Simulation summary

formula & system & functional & remark & result \\
\hline
the reaction Ni(acac)2* → Ni(acac)* + acac* on Al/Ni-terminated NiAl(110) precovered with 1.2 acac per nm² & 1.64 nm² cell, acac: acetylacetonate & harmonic transition-state theory on r²SCAN+rVV10//rev-vdW-DF2 & the same calculation in rev-vdW-DF2 missed its lab check on clean surfaces' barriers; the barrier may be far too high, as the path may not begin at the reactant's lowest pose; the path may rise further; only an estimate, as no saddle converged; may be too fast, as any rise to the separated fragments isn't counted & 200 °C forward rate constant, log10(k/s⁻¹) 5.2; 300 °C forward rate constant, log10(k/s⁻¹) 6.8; 400 °C forward rate constant, log10(k/s⁻¹) 7.9; log10 of the unblocked reaction probability per gas-surface encounter at 300 °C (no blocking by the layer) 0.0 \\
reaction Ir(EtCp)(chd)* + O* → Ir(chd)* + cyclo[C(CH2CH3)(O)CHCHCHCH]* on Ir(211) & chd: 1,3-cyclohexadiene & harmonic transition-state theory on r²SCAN+rVV10//rev-vdW-DF2 & the same calculation in rev-vdW-DF2 missed its lab check on barriers; an adsorbate's ring lies on the surface, and has nearly left its metal; a much lower path may exist; only an estimate, as no saddle converged & log10 of the site-normalized forward rate constant in s⁻¹ at unit coverages, 200 °C -29.1; log10 of the site-normalized forward rate constant in s⁻¹ at unit coverages, 300 °C -21.8; log10 of the site-normalized forward rate constant in s⁻¹ at unit coverages, 400 °C -16.6 \\
dissociation of adsorbed CH$_3$CH$_2$OH into adsorbed CH$_2$CH$_2$OH and H on CH$_3$-precovered Ru(0001) (5.9 CH$_3$ per nm²) & slab area 1.02 × 10⁻¹⁴ cm² per cell & harmonic transition-state theory on r²SCAN+rVV10//rev-vdW-DF2 & the same calculation in rev-vdW-DF2 missed its lab check on clean surfaces' barriers & 200 °C forward rate constant, log10(k/s⁻¹) 5.4; 300 °C forward rate constant, log10(k/s⁻¹) 6.5; 400 °C forward rate constant, log10(k/s⁻¹) 7.3; log10 of the backward rate constant in site⁻¹ s⁻¹ at 300 °C and unit coverages 4.8; log10 of the unblocked reaction probability per gas-surface encounter at 300 °C (no blocking by the layer) -5.6 \\
reaction Ru(acac)2(CO)2* → Ru(CH3C(O)CC(CH3)O)(acac)(CO)2* + H* on Al-terminated RuAl(100) precovered with 22.3 Ru per nm² & 1.61 nm² cell, acac: acetylacetonate & harmonic transition-state theory on RPBE//rev-vdW-DF2 & the program warned about an electronic state; the search may have missed a lower arrangement of the layer; may be too fast, as any rise to the separated fragments isn't counted & 200 °C forward rate constant, log10(k/s⁻¹) 5.9; 300 °C forward rate constant, log10(k/s⁻¹) 7.2; 400 °C forward rate constant, log10(k/s⁻¹) 8.1; reactive sticking coefficient at 300 °C (log10) -0.3 \\
reaction Pt(CO)* → Pt* + CO* on Si-terminated PtSi(011) (axes b < a < c) precovered with 5.1 Cl per nm² & slab area 1.58 × 10⁻¹⁴ cm² per cell & harmonic transition-state theory on r²SCAN+rVV10//rev-vdW-DF2 & the same calculation in rev-vdW-DF2 missed its lab check on clean surfaces' barriers; the surface itself rearranges & 200 °C forward rate constant, log10(k/s⁻¹) -4.1; 300 °C forward rate constant, log10(k/s⁻¹) -1.3; 400 °C forward rate constant, log10(k/s⁻¹) 0.7; log10 of the backward rate constant in site⁻¹ s⁻¹ at 300 °C and unit coverages 11.8 \\
dissociation of SiF$_4$* into SiF$_3$* and F* on the Si-terminated Mo$_3$Si(110) surface precovered with 14.8 Si atoms/nm² & slab area 1.35 × 10⁻¹⁴ cm² per cell & harmonic transition-state theory on optB88-vdW//rev-vdW-DF2 & the same calculation in rev-vdW-DF2 missed its lab check on clean surfaces' barriers; the layer has a lower arrangement that the search missed & 200 °C forward rate constant, log10(k/s⁻¹) 0.9; 300 °C forward rate constant, log10(k/s⁻¹) 2.7; 400 °C forward rate constant, log10(k/s⁻¹) 4.0; reactive sticking coefficient at 300 °C (log10) -9.4 \\
reaction Co(iPr-amd)2* + H* → Co(iPr-amd)* + HiPr-amd* on Co/Si-terminated CoSi2(110) & HiPr-amd: N,N'-diisopropylacetamidine, iPr-amd: N,N'-diisopropylacetamidinate & harmonic transition-state theory on rev-vdW-DF2 & this method missed its lab check on barriers; the saddle is only one stage's, and another may be higher; the barrier may be far too high, as the path may not begin at the reactant's lowest pose; DFT didn't follow the whole path & log10 of the site-normalized forward rate constant in s⁻¹ at unit coverages, 200 °C 7.1; log10 of the site-normalized forward rate constant in s⁻¹ at unit coverages, 300 °C 8.1; log10 of the site-normalized forward rate constant in s⁻¹ at unit coverages, 400 °C 8.9; log10 of the backward rate constant in site⁻¹ s⁻¹ at 300 °C and unit coverages -17.9 \\
reaction Hf(CH3)2Cp2* + H* → Hf(CH3)Cp2* + CH4* on Hf/N-terminated HfN(100) & - & harmonic transition-state theory on optB88-vdW//rev-vdW-DF2 & the same calculation in rev-vdW-DF2 missed its lab check on barriers; an adsorbed state has a lower form, perhaps behind a barrier; further bonds break past the saddle & log10 of the site-normalized forward rate constant in s⁻¹ at unit coverages, 200 °C -6.4; log10 of the site-normalized forward rate constant in s⁻¹ at unit coverages, 300 °C -3.2; log10 of the site-normalized forward rate constant in s⁻¹ at unit coverages, 400 °C -0.9 \\